Simulation summary

Compound; Space group; Theory; Result; measured
Rb2CuAs; Cmcm; r2SCAN+rVV10; energy separation between the two highest valence bands 0.42 eV; -
CsVO(SO4)2; P2_1/c; r²SCAN; "second-order elastic constant C11 35.8 GPa; second-order elastic constant C12 9.8 GPa; second-order elastic constant C13 16.7 GPa; second-order elastic constant C22 46.3 GPa; second-order elastic constant C23 20.8 GPa; second-order elastic constant C33 49.5 GPa"; -
clinopyroxene NaMnGe2O6; -; r2SCAN+U; "O 2p electron count per atom (filled states) 5.1; normalized first moment of the occupied O 2p projected density of states about the VBM -3.50 eV"; -
C13H14N2O4S2; P2_1; r2SCAN+rVV10 shifted to the HSE06 gap; "long-wavelength limit of the optical refractive index n_∞ 1.76; electronic part of the relative permittivity (ε_el) 3.11; real part of the complex refractive index at 589 nm 1.80; long-wavelength Δn 0.092; Δn(589 nm) 0.105; V-number 26"; -
Fe2PtCu; Cmmm; r²SCAN; "Fe 3d PDOS at E_F (states/eV/Fe atom) 0.61; Pt 5d PDOS at E_F (states/eV/Pt atom) 0.23; Cu 3d PDOS at E_F (states/eV/Cu atom) 0.11"; -
Ba2GeS4; Pnma; r2SCAN+rVV10 shifted to the HSE06 gap; "threshold energy for direct absorption of 1 per micrometer 3.55 eV; theoretical onset energy in excess of the band gap E_g 0.18 eV; threshold energy for direct absorption of 10 per micrometer 4.30 eV; α at 589 nm (direct transitions only) 0.00 per μm; maximum theoretical PV efficiency for a 0.5-micrometer-thick absorber (direct absorption only) 1.1 %"; -
Ag3Al5; C2/m; r²SCAN; "bare intraband plasma frequency ħω_p 7.24 eV; unscreened plasma energy (minimum over polarisation directions) 6.39 eV; lowest volume plasmon energy E_p 13.71 eV; localized surface plasmon resonance quality factor −ε_1/ε_2 at 633 nm 1.1; solar-weighted absorptance of an optically thick sample 19 %; VLT (10 nm film) 16 %"; -
MgRh2Ga2; P4/mbm; r²SCAN; average volume per atom 15 A^3/atom; -
LaTaN3; Cm; r²SCAN; SOC-corrected cohesive energy 6.51 eV atom⁻¹; -
Li2Mn5O10; P-1; r2SCAN+U; "mean Bader charge on lithium atoms 0.90 e; mean Bader charge on manganese atoms 1.91 e; mean Bader charge on oxygen atoms -1.13 e"; -
Y2Ni4AuGe3; P-4m2; r²SCAN; "Y 4d electron count per atom (filled states) 2.1; mean energy of the filled yttrium 4d states measured from the Fermi level -2.74 eV; Ni 3d electron count per atom (filled states) 8.9; mean energy of the filled nickel 3d states measured from the Fermi level -1.95 eV; Au 5d electron count per atom (filled states) 9.6; mean energy of the filled gold 5d states measured from the Fermi level -5.32 eV"; -
Pb4SeBr6; Imm2; r2SCAN+rVV10; "E_hull 28 meV/atom; E_coh 3.14 eV atom⁻¹; calculated density 6.84 g cm⁻³; heat of formation with spin-orbit effects included -0.862 eV atom⁻¹"; density 6.886 g/cm³ (orthorhombic, X-ray density)
Sc2ZnAl; Fm-3m; r²SCAN; "average Bader volume of Sc 12.5 Å³; average Bader volume of Zn 23.3 Å³; average Bader volume of Al 27.4 Å³"; -
CsAuBr4; C2/c; r2SCAN+rVV10; "E_hull 0.0 meV/atom; E_coh 2.63 eV atom⁻¹; calculated density 5.12 g cm⁻³; heat of formation with spin-orbit effects included -0.883 eV atom⁻¹"; -
Sc2Mo3Si4; P2_1/c; r²SCAN; "imaginary part of the dielectric constant due to interband transitions at 0.5 eV 71; imaginary part of the dielectric constant due to interband transitions at 0.75 eV 37; imaginary part of the dielectric constant due to interband transitions at 1 eV 33; imaginary part of the dielectric constant due to interband transitions at 1.25 eV 29; imaginary part of the dielectric constant due to interband transitions at 1.5 eV 26; imaginary part of the dielectric constant due to interband transitions at 2 eV 20"; -
Na6TlF12; R-3; r²SCAN; magnetic moment per atom 0.2 μB per atom; -